Simulation summary

formula  space group  case  method  remark  result
amorphous indium gallium oxide with an atomic In:Ga ratio of 3:1  -  O atom (bonded to 2 In and 1 Ga; 3.16 Å from the defect) at an O vacancy holding two H (charge +2; as one H on metal and a hydroxyl; the missing O was bonded to 2 In and 2 Ga; nearest metals Ga at 1.8 Å, In at 2.4 Å, Ga at 2.4 Å, In at 2.4 Å and Ga at 3.4 Å)  LAK on r²SCAN geometries  such values missed their lab check; a learned potential made the glass  quadrupole coupling C_Q of ¹⁷O 6.11 MHz
ZrHfO4  #7  V_{Hf}–W_{Hf} complex, polar orthorhombic phase, Hf and Zr in alternate (001) planes, charge -1, spin 1/2, about C1 symmetry, nucleus: Hf with 7 O at 2.02 to 2.26 Å, 2.12 Å from the atom with the most spin  r²SCAN on HSE06 geometries  this charge is never the stable one  net spin on the atom (in its Voronoi cell) -0.013 electrons
GaN  -  Si_{Ga}–Cd_{Ga} complex, charge +1, spin 1/2, about C1 symmetry, nucleus: Ga with 4 N at 1.92 to 1.99 Å, 1.95 Å from the atom with the most spin  HSE06  -  quadrupole coupling eQVzz/h of ⁶⁹Ga -15.4 MHz; field-gradient asymmetry η 0.65; net spin on the atom (in its Voronoi cell) -0.005 electrons; net s spin on the atom (in its PAW sphere) -0.005 electrons; net p spin on the atom (in its PAW sphere) -0.007 electrons; net d spin on the atom (in its PAW sphere) 0.008 electrons
InGaZnO4 (R3m) with Si on 4% of the Zn sites (4.9×10²⁰ cm⁻³)  -  crystal with Ga and Zn in separate layers, periodic array of neutral dopants, at the undoped r2SCAN lattice, site symmetry m, no spin-orbit coupling  LAK on r²SCAN geometries  the same calculation in HSE06 missed its lab check  optical effective mass along c (undoped host with as many electrons in rigid bands) 0.426 m_e; optical effective mass perpendicular to c (undoped host with as many electrons in rigid bands) 0.412 m_e
OSG (SiCOH) with one methyl group per three Si atoms (modeled as Si30C10O55H30)  -  reaction Si-CH3 + H2S → Si-SH + CH4 of one molecule with one Si-CH3 bond, at one 1.83 Å bond picked as typical, with the attacked Si bonded to 3 O and 1 C, and the leaving C to 3 H and 1 Si at angles of 110°, 111° and 112° to the bond, with the molecule beside it, before it reacts  r²SCAN+rVV10  the glass is a bond-switching model  distance from the attacked Si to the leaving C 1.83 Å; distance from the attacked Si to the molecule's S 5.65 Å; distance from the molecule's S to the transferred H 1.34 Å; distance from the leaving C to the transferred H 6.23 Å
amorphous Y2Si2O7  -  one Kr atom, at one cell's bottleneck, in a ring of 4 Y, 2 Si and 6 O atoms, centred 1.39 Å from the nearest atom of the undisturbed glass, closest contact Kr to O 2.71 Å, at the transition state  r²SCAN+rVV10  a learned potential made the glass; bonds of the glass change; a lower path may be missing  Bader charge of Kr 0.02 e; largest displacement of an atom of the glass 1.40 Å; strain energy of the glass 3.85 eV
[Rh(NH3)(OH)(H2O)4]²⁺(aq)  -  octahedral, singlet  ωB97M-V/SMD//B3LYP-D4 with no outer waters  -  Wiberg bond order from Rh to ammonia 0.52; Wiberg bond order from Rh to hydroxide 0.60; lowest Wiberg bond order from Rh to water 0.24; highest Wiberg bond order from Rh to water 0.34
bare (100)-oriented copper surface  -  P atom (bonded to 3 H, and to Cu of the surface) of intact adsorbed PH3, coverage 0.99 per nm²  PBEsol ΔSCF on r²SCAN+rVV10 geometries  not checked against measurements  core-level P 2p3/2 binding-energy shift (relative to P bonded to 3 H in gaseous PH3, after adding the adsorbate-free surface's work function) -1.38 eV
α-cristobalite SiO2 (101) with silanol number αOH = 4.9 nm⁻² (single silanols)  -  Si atom (in H5O3Si2; bonded to H, O and Si, and to O of the surface) of the adsorbed product of the step O-SiH2(SiH3)* + O3 → O-SiH(SiH3)(OOOH)* (earlier: Si3H8 binds at O-H and loses SiH3 as SiH4), coverage 0.61 per nm²  r²SCAN ΔSCF on r²SCAN+rVV10 geometries  not checked against measurements; the product may have lower forms  core-level Si 2p3/2 binding-energy shift (relative to Si bonded to 2 H and 2 Si in gaseous Si3H8) 1.15 eV; initial-state part of the Si 2p3/2 shift (relative to Si bonded to 2 H and 2 Si in gaseous Si3H8) 1.35 eV; final-state (screening) part of the Si 2p3/2 shift (relative to Si bonded to 2 H and 2 Si in gaseous Si3H8) -0.20 eV
amorphous Ga-Zn oxide (Ga:Zn = 2:1)  -  Ga atom (with a share of the trapped electrons; neighbours O at 1.81, 1.96 and 1.99 Å; nearest metal Ga at 2.59 Å; 1.46 Å from the defect) at an O vacancy with one H 2.8 Å away (charge -1; as H on metal; the missing O was bonded to 2 Ga and 1 Zn; the metals nearest to the vacant site are Ga at 1.5 Å, Ga at 1.5 Å, Zn at 2.6 Å, Ga at 3.5 Å and Zn at 3.5 Å)  HSE06 on r²SCAN geometries  such values missed their lab check; a learned potential made the glass; metals trap two of the electrons  quadrupole coupling C_Q of ⁷¹Ga -32.3 MHz; field-gradient asymmetry η 0.34
P at the In site near the interface of pseudomorphic In0.5Ga0.5As on an InP(001) substrate  -  6.8 Å into the InP from interface 1, at a site bonded to 4 P, Fermi level at the VBM of In0.5Ga0.5As, against black P and tetragonal In  r2SCAN  one site in one model; not checked against measurements  formation energy (charge +2) 2.17 eV; formation energy (charge +1) 2.40 eV; formation energy (charge 0) 2.80 eV; formation energy (charge -1) 3.77 eV
reaction of Al(C2H5)(CH3O)2 with CH3OH to form Al(CH3O)3 and C2H6 in the gas phase  -  -  ωB97X-D3(BJ)  -  Al-C distance (reacting bond in the first reactant) 1.94 Å; Al-C Mayer bond order (reacting bond in the first reactant) 1.07; Hirshfeld charge on the Al in the first reactant 0.65 e; H-O distance (reacting bond in the second reactant) 0.96 Å; H-O Mayer bond order (reacting bond in the second reactant) 0.98
amorphous HfO2 with 6.7 OH per nm², then modified (added HCl: 6.7 per nm²)  -  recoil ejection of H3O from the surface, kick along the outward normal to the group H3O as a whole, which has no covalent bonds to the surface and whose O lies 0.41 Å below the highest atom, 1.19 nm² cell at 0 K, one trajectory after a recoil of 3.361 eV  r²SCAN molecular dynamics  may be off, as the trajectory didn't conserve energy well; a learned potential made the glass  angle of its flight from the normal (as the H2O comes clear) 30 degrees; kinetic energy of its lateral motion (as the H2O comes clear) 0.10 eV; kinetic energy of its rotation and vibration (as the H2O comes clear) 0.04 eV; kinetic energy of the slab (as the H2O comes clear) 1.74 eV; largest displacement in the slab (as the H2O comes clear) 3.39 Å
near-interface nitrogen vacancy in a-Al2O3/a-Si3N4  -  1.8 Å into the amorphous Si3N4 from interface 2, at a site bonded to 3 Si, Fermi level at the VBM of amorphous Si3N4, against N2 molecules  r2SCAN  one site in one model; not checked against measurements  formation energy (charge +3) 1.25 eV; formation energy (charge +2) 1.88 eV; formation energy (charge +1) 1.83 eV; formation energy (charge 0) 3.94 eV; formation energy (charge -1) 6.29 eV
CH3C(CH2)(CH3)N* dissociation to CH3C(CH2)CH3* + N* over Si-precovered, Si-terminated Mo3Si(110) (14.8 adatoms/nm²)  -  1.35 nm² cell  r²SCAN+rVV10//rev-vdW-DF2  the same calculation in rev-vdW-DF2 missed its lab check on clean surfaces' barriers; the surface itself rearranges; the layer rearranges into a higher form than its reference, and a lower one may exist; an adsorbed state may be short-lived; the layer rearranges into a lower form than its reference; the layer has a lower arrangement that the search missed; the barrier may be too low, as DFT didn't follow the whole path  reverse activation barrier from the separately adsorbed products 1.20 eV
hydroxylated α-Al2O3(0001) with 15.3 bridging OH per nm²  -  reaction O-InMe2* + H2O → O-InMe(OH)* + CH4 (co-reactant's ligand exchange; following O-H* + InMe3 → O-InMe2* + CH4; the grafted In is bonded to one O and one OH of the surface), 1.37 nm² cell  HSE06-D3(BJ)//r²SCAN+rVV10  -  lowest unoccupied level of the slab (after the step, with any gaseous product gone, relative to vacuum) -1.02 eV
CCCHCHCO adsorbed on the Rh (100) facet  -  -  rev-vdW-DF2  this method missed its lab check  formation energy (against CH4(g), H2O(g) and H2(g)) 4.97 eV
MgO  -  He_{i} center, in the lowest form on its migration path  PBEsol  not checked against measurements  isotropic principal value of the elastic dipole (positive if it expands the crystal) (charge 0) 6.6 eV
the reactant complex of the gas-phase protolysis Mo(OH)2F4 + H2O → Mo(OH)3F3 + HF  -  singlet  r²SCAN-D4//ωB97X-D3(BJ)  not checked against measurements  enthalpy at 298 K relative to the separated reactants -49.6 kJ/mol
gaseous RhCp(NCMe)  -  name: (acetonitrile)(cyclopentadienyl)rhodium  ωB97X-D3(BJ)  -  Hirshfeld charge on the Rh atom 0.29 e; Hirshfeld charge on the cyclopentadienyl ligand -0.05 e; Hirshfeld charge on the acetonitrile ligand -0.24 e
amorphous In-Ga-Zn-O (In:Ga:Zn = 2:1:3)  -  Ga atom (neighbours O at 1.85, 1.93, 1.94 and 2.05 Å; H at 1.65 Å; nearest metal Zn at 2.70 Å; 1.65 Å from the defect) at interstitial H (charge -1; as H on metal; nearest metals Ga at 1.6 Å, In at 1.9 Å, Zn at 2.7 Å, Zn at 3.0 Å and Ga at 3.2 Å)  r2SCAN  not checked against measurements; a learned potential made the glass; usually not the lowest form at this charge; without the cell's charged background, about 0.2 eV higher per unit of positive charge; with the core hole its sign may differ  initial-state Ga 1s binding-energy shift (relative to its element's mean in the defect-free film) -0.11 eV; initial-state Ga 1s binding-energy shift (relative to the same atom without the defect) 0.09 eV
H2O2 + Hf(OH)(OSiH3)3 reaction yielding Hf(OH)(OOH)(OSiH3)2 + SiH3(OH) in water  -  undissociated molecules at 1 mol/L in pure water, no explicit solvent  PBE0-D3(BJ)/SMD//B3LYP-D4  checked against only a few measurements  Gibbs energy of reaction at 25 °C 15.6 kJ/mol
monoclinic ZrO2  #14  Ga_{Zr}–Al_{Zr} complex, charge -1, spin 1/2, about C1 symmetry, nucleus: Ga with 4 O at 1.91 to 1.93 Å, part of the defect, 2.69 Å from the atom with the most spin  r²SCAN on HSE06 geometries  this charge is never the stable one; the isotropic part lacks core polarization; in a test radical the isotropic part was over 25% off the all-electron value  isotropic ⁶⁹Ga hyperfine coupling a -33.3 MHz; axial ⁶⁹Ga hyperfine coupling b (A∥ = a + 2b) -0.56 MHz
C  #227  (311) slab, 18.2 Å slab, cut between atomic planes 0.80 Å apart, reconstructed in a cell of 4.36 × 5.03 Å at 107°, for the C atom 0.22 Å below the outermost atom  r2SCAN  -  Bader charge (the lower of its 2 distinct values) -0.12 e; Bader charge (the higher of its 2 distinct values) -0.11 e; shortest C-C distance (the lower of its 2 distinct values) 1.363 Å; shortest C-C distance (the higher of its 2 distinct values) 1.366 Å